Computed values

We ran HSE06 on r2SCAN geometries on a Zn atom (neighbours O at 1.95, 1.96 and 1.98 Å; nearest metal Zn at 2.72 Å; 1.78 Å from the defect) with the most spin in its sphere at an O vacancy (charge +1; the missing O was bonded to 4 Zn; nearest metals Zn at 1.8 Å, Zn at 2.1 Å, Zn at 3.1 Å, Zn at 3.2 Å and In at 3.4 Å) in non-crystalline In–Ga–Zn oxide with [In]:[Ga]:[Zn] = 1:1:4 (remark: not checked against measurements; a learned potential made the glass; it may ionize in a larger cell; the isotropic part lacks core polarization; this form is never the stable one in HSE06) and found that its isotropic ⁶⁷Zn hyperfine coupling constant is 295 MHz, its ⁶⁷Zn HFC tensor principal value of least magnitude is 284 MHz, its ⁶⁷Zn hyperfine coupling A_yy (intermediate-magnitude principal value) is 288 MHz and its principal ⁶⁷Zn HFCC (largest in magnitude) is 314 MHz.
We ran r2SCAN meta-GGA on an O atom (bonded to 4 In; to 3 In without the defect; 3.14 Å from the defect) at interstitial H (charge +1; as a hydroxyl; nearest metals Ga at 2.7 Å, In at 2.7 Å, In at 2.8 Å, In at 2.9 Å and In at 3.0 Å) in non-crystalline In–Ga–Zn oxide with [In]:[Ga]:[Zn] = 4:1:1 (remark: not checked against measurements; a learned potential made the glass; includes a lasting rearrangement of the glass; without the cell's charged background, about 0.2 eV higher per unit of positive charge; with the core hole its sign may differ) and found that its initial-state oxygen 1s core-electron binding energy minus its mean value in the film without defects is 0.48 eV and its ΔE_B(O 1s, initial state) with respect to the same site in the defect-free cell is 0.56 eV.
When an O atom (bonded to 3 Ga; to 3 Ga and 1 Zn without the defect; 3.62 Å from the defect) at an O vacancy holding one H (charge -1; as H on metal; the missing O was bonded to 2 Ga and 1 Zn; nearest metals Ga at 1.4 Å, Ga at 2.1 Å, Zn at 2.6 Å, Ga at 2.9 Å and Ga at 3.1 Å) in non-crystalline In–Ga–Zn oxide with [In]:[Ga]:[Zn] = 1:2:1 is calculated with r2SCAN meta-GGA (remark: such values missed their lab check; a learned potential made the glass; it may ionize in a larger cell; metals trap two of the electrons, and in HSE06 such forms are almost never as stable as charge +1), the nuclear quadrupole coupling constant C_Q of ¹⁷O is 3.96 MHz and the η_Q is 0.14.
We ran r2SCAN+rVV10//rev-vdW-DF2 on the deposition of HfSi(s) from HfCl4(g) and 3 SiH3CH3(g), releasing 2 SiCl2(g), 3 H2(g) and 3 CH4(g) (remark: this method missed its lab check, putting depositions too far uphill) and found that its ΔE_elec of reaction is 3.30 eV, its Gibbs reaction energy at 200 °C, all gases at 1 bar each is 1.08 eV, its Gibbs reaction energy at 300 °C, all gases at 1 bar each is 0.63 eV and its Gibbs reaction energy at 400 °C, all gases at 1 bar each is 0.18 eV.
When gaseous BCl2Br (name: bromodichloroborane) is calculated with binary-encounter-Bethe (BEB) theory on G0W0 levels//ωB97X-D3(BJ) (remark: not checked against measurements), the position of the maximum in the electron ionisation cross-section is 67 eV.
When adsorbed O2 on Ru(0001) with preadsorbed CH2CHCH2 at 2.9 per nm² (1.02 nm² cell) is calculated with rev-vdW-DF2 (remark: an adsorbed state may be short-lived), the q_ads (Bader) is -0.92 e, the adsorption-induced work function shift Δφ is 0.35 eV and the largest harmonic frequency of the adsorbed species is 636 cm^-1.
When near-interface C adatom dangling bond over second-layer C, 3 × Si back bonds, SiO2 on polar 4H-SiC (0.5 Å into the amorphous SiO2 from interface 1, the Si face, (0001), of 4H-SiC against SiO2, total charge +1, reaction: among the atoms of C-H + H on an anion, a step that breaks C-H and C-H and forms C-C, Si-C and H-H) is calculated with HISS + transition-state theory with a kT/h prefactor (remark: one path at one site in one model; a more direct path may be much lower; more than one step, with one saddle converged; the same calculation in HSE06 missed its lab check), the log10 of the ZPE-corrected forward rate constant in s⁻¹ at 125 °C is -25.2 and the log10 of the ZPE-corrected forward rate constant in s⁻¹ at 400 °C is -9.4.
When interstitial manganese within the layer of free-standing single-layer 2H-MoSe2 is calculated with dielectric-dependent range-separated hybrid r2SCAN (remark: the same atoms are lower as another defect; such values missed their lab check), the (1+/0) thermodynamic transition level above the valence band edge is 0.90 eV, the (1+/0) thermodynamic transition level below the conduction band edge is 1.53 eV, the ε(+1/0) vs. vacuum is -5.08 eV, the (0/1-) thermodynamic transition level above the valence band edge is 1.98 eV, the (0/1-) thermodynamic transition level below the conduction band edge is 0.46 eV and the ε(0/-1) vs. vacuum is -4.01 eV.
When the reaction 1/2 S2(g) → S(surface) on initially bare Mo(211), after adsorbing 6.2 S per nm² (0.97 nm² cell) is calculated with r2SCAN+rVV10 (remark: this method missed its lab check; r2SCAN+rVV10's magnetism here may be an artefact), the average reaction energy from zero to this coverage is -3.70 eV and the mean differential reaction energy over the coverage step from 4.1 per nm² to this coverage is -3.45 eV.
We ran rev-vdW-DF2 on the reaction Rh(Cp)* + O* → Rh(cyclo[CCHCHCHCH])* + OH* on Rh(100) and found that its r(C···H) of the scissile bond in the transition structure is 1.39 Å, its length of the forming H-O bond in the transition state is 1.27 Å, its TS imaginary mode frequency with a frozen slab (absolute value) is 1537 cm^-1, its net Bader charge of the adsorbate at the transition state is -0.52 e and its ZPE correction to the forward barrier is -0.16 eV.
We ran r2SCAN meta-GGA on a freestanding 0.99-nm-thick (110)-oriented thin film of tetragonal Al2Cu (space group I4/mcm, No. 140) (9 atomic layers, both faces Al-terminated and cut 1.35 Å above the next Al layer, with 4.9 Cl atoms/nm² adsorbed in an ordered layer on the top face) (remark: this method missed its lab check on elements' work functions) and found that its work function Φ averaged over both faces is 4.47 eV.
When a Ti atom (bonded to 4 Cl, and to As of the surface) of intact adsorbed TiCl4 on bare GaAs(110) (coverage 0.74 per nm²) is calculated with r2SCAN on r2SCAN+rVV10 geometries (remark: less sure, as electrons probably drifted into a level that the hole pulls down), the Bader atomic charge q(Ti) in the core-hole final state, hole charge counted is 1.51 e and the increase in the adsorbate's Bader electron population with the core hole (an overestimate of the charge transfer) is 0.84.